Computed values

DFT (LDA) gives a 2D slab of ordered GeS0.5Se0.5 (space group No. 6) (1-layer) a hole effective mass (harmonic mean over directions) of 0.286 m_0. DFT (LDA) gives a 2D slab of RhAsI (space group No. 156) (3-layer-thick film) a DOS within ~0.2 eV of EF of 0.575 states/eV per atom. vdW-DF2 gives WCaPb2O6 (space group No. 87) an electron effective mass m* of 0.89 m_0. DFT (PBE) predicts that ScAl2InN4 (space group Cm) (remark: doubtful) has a Debye characteristic temperature from elastic data of 656.3 K. DFT (PBE) gives the (010) ordered Zr0.5Ti0.5Si2 surface (space group No. 38) (t_film = 3.6 Å) an E_vac − EF of 4.51 eV. HSE06@PBE gives the (110) zincblende AlAs surface (space group No. 216) (t_film = 10.1 Å) an E_vac − E_VBM of 5.73 eV. When AlAs (F-43m) is measured, the ionisation energy is 6 eV. DFT (PBEsol) gives Al3Ga2InP6 (space group No. 8) an electron effective mass m* of 0.25 m_0. r2SCAN+D3(BJ) predicts that hcp Ag has a DOS within ~0.2 eV of EF of 0.268 states/eV per atom and a mean Fermi velocity ⟨vF⟩ of 14.23 10⁵ m/s. PBE+D3(BJ) predicts that AlInO3 (space group No. 161) has a theoretical max. energy gap near EF of 2.498 eV and a theoretical highest occupied to lowest unoccupied eigenvalue gap of 2.498 eV. SevenNet-0+D3(BJ) (machine-learned potential) gives a neutral Cu-on-Na antisite (10-fold site) in Na3Cu5O4 (space group Cm) (24-atom cell, from the pure elements) an E_form of 1.60 eV. DFT (PBEsol) gives the (0001) surface of SnO2 (space group P3121) (12.5 Å film) a mean distance to the closest neighbouring atom of 1.959 Å, a vertical distance between the film's topmost and bottommost nuclei of 9.804 Å and a shortest nearest-neighbor distance of 1.923 Å. DFT (PBEsol) predicts that ordered In0.125Ga0.125Al0.75As (space group No. 44) has a density of 4.177 g/cm³, a mean distance to the closest neighbouring atom of 2.467 Å, a unit cell dimension a of 8.102 Å, a cell length b of 8.108 Å, a lattice constant c of 11.45 Å and a mean bond length at the Ga site for 4-fold coordination of 2.466 Å. AM05 gives a neutral phosphorus monovacancy (site 3 of 4) in B2Al3P4As (space group No. 160) (40 atoms per supercell) (remark: doubtful: the moment doesn't fit the electron count, so bands are partly filled on this k-mesh) a M_tot per cell of 0.778 μB and a largest local spin magnetic moment μ_spin of 0.152 μB. PBE+D3(BJ) gives SnTiS2Se2 (space group No. 12) a DOS within ~0.2 eV of EF of 0.289 states/eV per atom. rSCAN predicts that a sheet of Ga2TeSe (space group R3m) (4 layers) (remark: doubtful) has an electron affinity of 3.75 eV. HSE06@PBE predicts that PbGeSSe (space group No. 31) (remark: doubtful: the step to a band edge, which was taken from another method's bands, may not hold here) has a theoretical bandgap of 0.55 eV.